At the HSE06 level, ordered AgBS1.5Se0.5 (P1) (P1 order with 42% unlike pairs) shows a mass per unit volume of 5.110 g/cm3, a mean NN distance of 2.108 angstrom, a lattice parameter a of 5.474 angstrom, a b lattice parameter of 5.838 angstrom and a cell length c of 9.927 angstrom.

According to r2SCAN+D3(BJ), WV3S4Te4 (P-6m2) has a mass per unit volume of 6.368 g/cm3, a mean NN distance of 2.543 angstrom, a lattice parameter a of 3.348 angstrom, a cell length c of 26.19 angstrom and an average of the 6 shortest interatomic distances from the V site of 2.574 angstrom.

At the r2SCAN+D3(BJ) level, Hf4Pt4BiSb3 (Fmm2) shows a mass per unit volume of 12.46 g/cm3, a mean NN distance of 2.729 angstrom, a lattice parameter a of 6.389 angstrom, a b lattice parameter of 8.511 angstrom, a cell length c of 20.28 angstrom and an average of the 9 shortest interatomic distances from the Pt site of 2.786 angstrom.

Experiment gives unstrained NiO (bunsenite, Fm-3m) a density of 6.809 g/cm³ (X-ray). According to r2SCAN, rocksalt NiO (+0.8% biaxial strain in the (001) plane) (remark: not the ground state) has a mass per unit volume of 6.678 g/cm3, a mean NN distance of 2.083 angstrom, a shortest Ni–X distance (X in the first shell) of 2.083 angstrom, a distance from Ni to its farthest first-shell neighbor of 2.111 angstrom and an ε⊥ (normal to the (001) plane) of -0.537 %.

When UNI (P4/nmm) is measured, a = 3.99, c = 9.206 Å (PbFCl type). At the rVV10 level, UNI (P4/nmm) shows a mass per unit volume of 8.567 g/cm3, a mean NN distance of 2.669 angstrom, a lattice parameter a of 3.947 angstrom, a cell length c of 9.430 angstrom and an average of the 4 shortest interatomic distances from the I site of 3.437 angstrom.

According to r2SCAN, TiNi5 (C2/m) has a mass per unit volume of 8.498 g/cm3, a mean NN distance of 2.471 angstrom, a lattice parameter a of 7.941 angstrom, a b lattice parameter of 3.536 angstrom, a cell length c of 5.014 angstrom and a β (conventional cell) of 108.6 deg.

At the r2SCAN level, RbKSc2Sb2O (I4mm) shows a mass per unit volume of 4.110 g/cm3, a mean NN distance of 2.783 angstrom, a lattice parameter a of 4.521 angstrom, a cell length c of 18.74 angstrom and an average of the 4 shortest interatomic distances from the Sb site of 3.009 angstrom.

At the PBEsol level, Mg3Be2Se4Te (R3m) shows a mass per unit volume of 3.794 g/cm3, a mean NN distance of 2.424 angstrom, a lattice parameter a of 3.995 angstrom, a cell length c of 50.76 angstrom and an average of the 4 shortest interatomic distances from the Mg site of 2.566 angstrom.

Experimentally, NdGaO3 (orthorhombic, Pnma) has a density of 7.57 g/cm³ (single crystal). At the PBEsol level, NdGaO3 (Pm-3m) shows a mass per unit volume of 7.767 g/cm3, a mean NN distance of 2.071 angstrom, a lattice parameter a of 3.826 angstrom and an average of the 12 shortest interatomic distances from the Nd site of 2.705 angstrom.

According to r2SCAN, Ba2IrCuIn4 (Amm2) has a mass per unit volume of 7.676 g/cm3, a mean NN distance of 2.877 angstrom, a lattice parameter a of 7.929 angstrom, a b lattice parameter of 4.493 angstrom, a cell length c of 12.02 angstrom and an average of the 6 shortest interatomic distances from the In site of 2.932 angstrom.

At the r2SCAN level, V2PdAuS4 (P312) shows a mass per unit volume of 6.775 g/cm3, a mean NN distance of 2.317 angstrom, a lattice parameter a of 5.486 angstrom and a cell length c of 15.05 angstrom.

At the rev-vdW-DF2 level, In5H9 (I4mm) shows a mass per unit volume of 4.167 g/cm3, a mean NN distance of 1.667 angstrom, a lattice parameter a of 9.826 angstrom and a mean radius of the first coordination shell around the indium site of 1.995 angstrom.

At the r2SCAN level, Ni8Al2P (Immm) shows a mass per unit volume of 7.478 g/cm3, a mean NN distance of 2.282 angstrom, a lattice parameter a of 4.000 angstrom, a b lattice parameter of 5.082 angstrom, a cell length c of 12.11 angstrom and a mean radius of the first coordination shell around the nickel site of 2.488 angstrom.

At the r2SCAN level, Cu7PtIn (Imm2) shows a mass per unit volume of 10.71 g/cm3, a mean NN distance of 2.549 angstrom, a lattice parameter a of 3.743 angstrom, a b lattice parameter of 7.902 angstrom, a cell length c of 7.912 angstrom and an average of the 12 shortest interatomic distances from the Pt site of 2.644 angstrom.

According to r2SCAN, Sr2LiAuIn4 (Amm2) has a mass per unit volume of 6.702 g/cm3, a mean NN distance of 2.977 angstrom, a lattice parameter a of 7.711 angstrom, a b lattice parameter of 4.791 angstrom, a cell length c of 11.25 angstrom and an average of the 9 shortest interatomic distances from the Li site of 3.059 angstrom.

At the r2SCAN level, Fe6CdSi (R-3m) shows a mass per unit volume of 7.832 g/cm3, a mean NN distance of 2.395 angstrom, a lattice parameter a of 4.164 angstrom, a cell length c of 20.15 angstrom and an average of the 14 shortest interatomic distances from the Cd site of 2.758 angstrom.

According to HSE06, ordered KAl0.5Ga0.5Se2 (P1) has a mass per unit volume of 3.278 g/cm3, a mean NN distance of 2.639 angstrom, a lattice parameter a of 7.741 angstrom, a b lattice parameter of 7.743 angstrom and a cell length c of 12.79 angstrom.

At the PBEsol level, TiMnRh2 (P4/mmm) (remark: not the ground state) shows a mass per unit volume of 9.289 g/cm3, a mean NN distance of 2.630 angstrom, a lattice parameter a of 4.068 angstrom and an average of the 8 shortest interatomic distances from the Ti site of 2.630 angstrom.

According to r2SCAN, ScRuIn5 (P4/mmm) has a mass per unit volume of 7.821 g/cm3, a mean NN distance of 2.849 angstrom, a lattice parameter a of 4.561 angstrom, a cell length c of 7.349 angstrom and a mean radius of the first coordination shell around the indium site of 3.107 angstrom.

According to r2SCAN, CoCu (Pm-3m) (at 10 GPa) has a mass per unit volume of 9.573 g/cm3, a mean NN distance of 2.399 angstrom and a shortest distance between copper and a neighbouring atom of 2.399 angstrom.

According to r2SCAN, Ba3TaSe6 (C2/m) has a mass per unit volume of 5.498 g/cm3, a mean NN distance of 2.760 angstrom, a lattice parameter a of 12.93 angstrom, a b lattice parameter of 7.069 angstrom, a cell length c of 8.295 angstrom and a β (conventional cell) of 121.8 deg.

According to r2SCAN, ordered Zn2PdGa0.5Al0.5 (P-6m2) has a mass per unit volume of 7.689 g/cm3, a mean NN distance of 2.524 angstrom, a lattice parameter a of 4.234 angstrom, a cell length c of 7.944 angstrom and an average of the 11 shortest interatomic distances from the Zn site of 2.760 angstrom.

At the PBEsol level, InBi2 (P6/mmm) shows a mass per unit volume of 9.870 g/cm3, a mean NN distance of 3.256 angstrom, a lattice parameter a of 5.605 angstrom, a cell length c of 3.294 angstrom and an average of the 14 shortest interatomic distances from the In site of 3.583 angstrom.

According to HSE06, Au2ScAsSe4 (I-4) has a mass per unit volume of 6.348 g/cm3, a mean NN distance of 2.591 angstrom, a lattice parameter a of 6.000 angstrom, a cell length c of 12.06 angstrom and an average of the 4 shortest interatomic distances from the Sc site of 2.591 angstrom.

According to r2SCAN, ordered Hf0.4Zr0.4Ti0.2Se2 (R3m) has a mass per unit volume of 6.991 g/cm3, a mean NN distance of 2.647 angstrom, a lattice parameter a of 4.964 angstrom, a cell length c of 45.99 angstrom and a mean radius of the first coordination shell around the selenium site of 2.976 angstrom.

At the r2SCAN level, Al6NP4As (P3m1) shows a mass per unit volume of 2.717 g/cm3, a mean NN distance of 2.257 angstrom, a lattice parameter a of 3.775 angstrom, a cell length c of 18.55 angstrom and a mean radius of the first coordination shell around the aluminum site of 2.313 angstrom.

Experiment gives Bi2S3 (orthorhombic, Pnma) a density of 6.78 g/cm³ (298 K). At the r2SCAN level, Bi2S3 (P31c) shows a mass per unit volume of 6.390 g/cm3, a mean NN distance of 2.570 angstrom, a lattice parameter a of 9.300 angstrom, a cell length c of 7.134 angstrom and an average of the 3 shortest interatomic distances from the S site of 2.753 angstrom.

In the lab, unstrained Nb3Pt (Pm-3n) shows a density of 11.5 g/cm³. According to r2SCAN, A15 Nb3Pt (Pm-3n) (-1% biaxial strain in the (110) plane) has a mass per unit volume of 11.50 g/cm3, a mean NN distance of 2.648 angstrom, a shortest Pt–X distance (X in the first shell) of 2.868 angstrom, a distance from Pt to its farthest first-shell neighbor of 2.906 angstrom and an ε⊥ (normal to the (110) plane) of 0.973 %.

According to r2SCAN+D3(BJ), C42H24N16Se2 (P-1) has a mass per unit volume of 1.593 g/cm3, a mean NN distance of 1.181 angstrom, a lattice parameter a of 6.884 angstrom, a b lattice parameter of 11.74 angstrom, a cell length c of 11.90 angstrom and an average of the 2 shortest interatomic distances from the Se site of 1.470 angstrom.

According to r2SCAN+rVV10, Hf4SnSe6Te4 (P3m1) has a mass per unit volume of 7.228 g/cm3, a mean NN distance of 2.737 angstrom, a lattice parameter a of 3.857 angstrom, a cell length c of 32.39 angstrom and an average of the 6 shortest interatomic distances from the Sn site of 2.811 angstrom.

At the HSE06 level, AgZnCdTlS4 (Aem2) shows a mass per unit volume of 5.330 g/cm3, a mean NN distance of 2.452 angstrom, a lattice parameter a of 8.211 angstrom, a b lattice parameter of 8.165 angstrom and a cell length c of 11.49 angstrom.

At the r2SCAN level, La4Pb2O (I4/mmm) shows a mass per unit volume of 7.699 g/cm3, a mean NN distance of 2.893 angstrom, a lattice parameter a of 4.863 angstrom, a cell length c of 17.98 angstrom and an average of the 9 shortest interatomic distances from the Pb site of 3.478 angstrom.